Simulation summary

Compound & Symmetry & Method & Average current spin polarisation with electron–phonon scattering alone [%] & Maximum current spin polarization in any direction (electron–phonon scattering only) [%] & Absolute value of the average spin polarisation of the phonon-limited current [%] & e-ph-limited resistivity at 300 K, minimised over current direction [uOhm cm] \\
\hline
Fe5Sn & No. 164 & DFT-PBEsol & 73 & 73 & 73 & 11.34 \\